4H-SiC (P63mc), O on C's site next to Sc on Si's site, 4H polytype, charge 0, spin 1/2, on the hexagonal site of C and the quasi-cubic site of Si, about C1 symmetry, nucleus: Sc with 1 O at 2.05 Å and 3 C at 2.11 to 2.15 Å, part of the defect, 3.05 Å from the atom with the most spin
functional: HSE
remark: transition-metal guests' couplings missed their lab check
isotropic ⁴⁵Sc hyperfine coupling constant A_iso: 30.6 MHz
(A∥ − a_iso)/2 for the ⁴⁵Sc nucleus: 13.5 MHz

tetragonal niobium trialuminide (NbAl₃) (I4/mmm), Mo_Al, lowest-energy inequivalent site
functional: optB86b-vdW on r2SCAN geometries
remark: not checked against measurements
Mo impurity formation energy, referenced to bulk Mo and bulk Al: 2.03 eV

non-crystalline SiO₂ with free OH at an areal density of 1.4 nm⁻², etch step (*O)3Si(OH) + HF(g) → (*O)2SiF(OH) + *OH (HF breaking the Si-O back bond), reaction site: Si, initial bonds to O: 1.62, 1.63, 1.65 and 1.66 Å, bond broken: 1.66 Å, cell area: 1.45 nm²
functional: transition-state theory on r2SCAN+rVV10
remark: this method missed its lab check on barriers; one patch of a glass that a learned potential made; one site of one small amorphous model; the surface is metastable, as it has a lower form
log₁₀[k(25 °C)/s⁻¹] for reaction from the adsorbed complex: 0.4
log₁₀[k(250 °C)/s⁻¹] for reaction from the adsorbed complex: 5.2
log₁₀[k(600 °C)/s⁻¹] for reaction from the adsorbed complex: 7.8

Al₂O₃(1-102) (α phase) with a fluorinated surface of 8.2 terminal and 8.2 bridging F per square nanometre, etch step *AlF + *O + HF(g) + H2O(g) → *AlF-F + *O-H + H2O(g), where F is shared with Al (HF splitting its H-F bond over AlF and O, with H2O as the proton's relay), at a site with one Al that starts bonded to O at 1.83, O at 1.85, O at 1.88, O at 1.94, O at 2.00 and F at 1.93 Å, 1.22 nm² cell
functional: r2SCAN+rVV10
remark: not checked against measurements; a barrierless path may exist; a better way to the gas may need less; a higher saddle may lie on the way; no saddle was found; other bonds change too; the surface is metastable, as it has a lower form
kinetic barrier from the starting point of the reaction pathway: 3.56 eV

second transition state in the aqueous cleavage of the Si-H bond of SiH(SiH3)2-H (a cluster model of silicon) by HF, 6 further explicit waters, etchant at 1 mol/L, associative path; at this point: Si-H breaks and H transfer
functional: B3LYP-D4/C-PCM
Si–H_LG distance (LG: leaving group): 1.844 Å
magnitude of the imaginary frequency ν‡: 1020 cm^-1

a-Ga-Zn-O (cation ratio Ga:Zn = 5:1), O atom (bonded to 2 Ga and 1 Zn; 2.90 Å from the defect) at interstitial H (charge +1; as a hydroxyl; nearest metals Ga at 2.4 Å, Zn at 2.5 Å, Ga at 3.0 Å, Ga at 3.1 Å and Ga at 3.2 Å)
functional: LAK on r2SCAN geometries
remark: such values missed their lab check; a learned potential made the glass
¹⁷O quadrupolar coupling constant C_Q: 5.15 MHz

an O vacancy near the interface of SiO2 on Si(110), 0.7 Å into the amorphous SiO2 from interface 1, total charge 0, reaction: Si-Si + H2 → Si-H + H-Si
functional: HSE
remark: one path at one site in one model; may include a change elsewhere in the stack; not checked against measurements
forward energy barrier: 1.50 eV
backward barrier: 2.48 eV
energy of the final state relative to the initial state: -0.97 eV

bixbyite indium(III) oxide, Zn_In–V_In center, In sites: CN = 6 to O, d_avg = 2.18 Å, and CN = 6 to O, d_avg = 2.19 Å, M = 4 μB (q = +2), 3 μB (q = +1)
functional: HSE06 + one-dimensional multiphonon theory
remark: the same atoms are lower as another defect; the spin is unsure; the host also self-traps holes; from an extrapolated curve; other routes probably dominate; the repulsion is overstated; such values missed their lab check badly, and real capture can be far faster
σp(T = 300 K) for direct multiphonon capture of a hole at a defect of charge +1: 1.9e-22 cm²
σp(T = 150 K) for direct multiphonon capture of a hole at a defect of charge +1: 1.7e-24 cm²
σp(T = 450 K) for direct multiphonon capture of a hole at a defect of charge +1: 1.8e-21 cm²
Cp (300 K, direct multiphonon capture, defect charge q = +1 before capture): 9.9e-16 cm³/s
apparent activation energy Eσ for hole capture at charge +1, from the cross-section near 300 K: 0.16 eV